| Crystal | Symmetry | System | Method | Result |
|---|---|---|---|---|
| NbS2Cl2 | C2/m | at 300 K | r2SCAN+rVV10 | cubic anharmonic force as a percentage of the harmonic force at classical thermal displacements 15; % of heat-carrying phonon scattering from 4ph processes 6; wave-like tunneling share of κL in percent 2 |
| MnSeS | #160 | at 300 K | r2SCAN+rVV10 | cubic anharmonic force as a percentage of the harmonic force at classical thermal displacements 18; % of heat-carrying phonon scattering from 4ph processes 8; wave-like tunneling share of κL in percent 0.00 |
| ordered Sr0.8Ca0.2Te | #139 | at 600 K | r2SCAN+rVV10 | cubic anharmonic force as a percentage of the harmonic force at classical thermal displacements 26; % of heat-carrying phonon scattering from 4ph processes 22; wave-like tunneling share of κL in percent 8 |
| NaMnF4 | #14 | at 300 K | r2SCAN+U | cubic anharmonic force as a percentage of the harmonic force at classical thermal displacements 19; % of heat-carrying phonon scattering from 4ph processes 20; wave-like tunneling share of κL in percent 16 |
| layered antiperovskite Li7O2Br3 | I4/mmm | at 300 K | r2SCAN | cubic anharmonic force as a percentage of the harmonic force at classical thermal displacements 18; % of heat-carrying phonon scattering from 4ph processes 17; wave-like tunneling share of κL in percent 19 |
| In2SnTeO8 | #65 | at 600 K | r2SCAN | cubic anharmonic force as a percentage of the harmonic force at classical thermal displacements 19; % of heat-carrying phonon scattering from 4ph processes 13; wave-like tunneling share of κL in percent 5 |
| SrCa5S6 | #12 | at 300 K | r2SCAN | cubic anharmonic force as a percentage of the harmonic force at classical thermal displacements 17; % of heat-carrying phonon scattering from 4ph processes 11 |
| ordered Ba0.5Sr0.25Ca0.25Se | #10 | at 600 K | r2SCAN+rVV10 | cubic anharmonic force as a percentage of the harmonic force at classical thermal displacements 26; % of heat-carrying phonon scattering from 4ph processes 16; wave-like tunneling share of κL in percent 8 |
| Sr3Al3N5 | P-1 | at 300 K | r2SCAN | cubic anharmonic force as a percentage of the harmonic force at classical thermal displacements 14; % of heat-carrying phonon scattering from 4ph processes 5; wave-like tunneling share of κL in percent 7 |
| MgHfO3 | #161 | at 300 K | r2SCAN | cubic anharmonic force as a percentage of the harmonic force at classical thermal displacements 14; % of heat-carrying phonon scattering from 4ph processes 4; wave-like tunneling share of κL in percent 2 |
| SrZn2WN4 | #121 | at 600 K | r2SCAN | cubic anharmonic force as a percentage of the harmonic force at classical thermal displacements 22; % of heat-carrying phonon scattering from 4ph processes 16; wave-like tunneling share of κL in percent 14 |
| NaAsS2 | #14 | at 300 K | r2SCAN | cubic anharmonic force as a percentage of the harmonic force at classical thermal displacements 20; % of heat-carrying phonon scattering from 4ph processes 11; wave-like tunneling share of κL in percent 9 |